BaSrRhTaO<sub>6</sub> (F-43m, #216), (111) surface by r2SCAN -> surface energy γ 1.67 J/m^2
Rh<sub>2</sub>Ge<sub>3</sub>Te<sub>3</sub> (Cc, #9) by r²SCAN+rVV10 -> volume per atom 22.0 Å3/atom
haydeeite (Cu<sub>3</sub>Mg(OH)<sub>6</sub>Cl<sub>2</sub>) by r²SCAN+U+rVV10 -> sliding energy barrier 32.97 meV/Å², barrier height for layer gliding (at the higher-barrier gap where there are two) 32.97 meV/Å²
PtGeSe (Pca21), interstitial H by the study of a defect (r²SCAN+rVV10, against HSE06's band edges) -> defect formation enthalpy at mid-gap E<sub>F</sub> under the growth conditions most favourable to the defect 1.51 eV
ordered GaSb<sub>0.5</sub>As<sub>0.5</sub> (Pna2<sub>1</sub>, #33) by r²SCAN+rVV10 -> shear modulus μ 40 GPa, Young's modulus 100 GPa
sillimanite (Al2SiO5) (Pnma) by r2SCAN -> formation enthalpy -3.20 eV atom⁻¹ [experimental value: formation enthalpy -623.7 kcal/mol (sillimanite, 291 K)]
CaCl2 (Pa-3), (111) surface by r²SCAN+rVV10 -> ionization energy 7.97 eV
La<sub>5</sub>Ge<sub>3</sub> (C2/m, #12), (110) surface by r2SCAN -> surface energy γ 0.89 J/m^2
PtCd (P4/mmm, #123), (101) surface by PET-MAD, on structures that it relaxed and DFT didn't (remark: on (101), next to Pt) -> MLIP energy of adjacent coadsorbed H<sub>2</sub> fragments (MLIP-relaxed structures) -0.85 eV
Ti<sub>2</sub>HgO (P-3m1, #164) by r2SCAN -> density 9.09 g/cm^3, energy above the convex hull of competing phases 114 meV per atom, atomisation energy per atom 4.54 eV atom⁻¹, density of states at the Fermi level 0.69 per eV per atom
Cs<sub>2</sub>AgCl<sub>3</sub> (Pnma, #62), (012) surface, against: InP by HSE06, as a correction to r²SCAN+rVV10 (remark: about 0.5 eV more on a face of like energy) -> HSE06 depth of the valence band maximum below the vacuum level 6.36 eV, electron affinity χ calculated with HSE06 1.80 eV
Mg<sub>3</sub>Rh<sub>2</sub>Cu<sub>2</sub>CdSb<sub>4</sub> (Pm, #6) by r²SCAN+rVV10 -> density 7.01 g/cm^3, energy above the convex hull of competing phases 27 meV per atom, atomisation energy per atom 3.53 eV atom⁻¹, density of states at the Fermi level 0.39 per eV per atom